* LaSrBa2S4 (P2/m): r2SCAN+rVV10 light transmittance τv of a 10 nm layer 94 %, width of the hyperbolic region 0.00 eV, mean imaginary part of the interband dielectric function from 800 to 2500 nm 0.61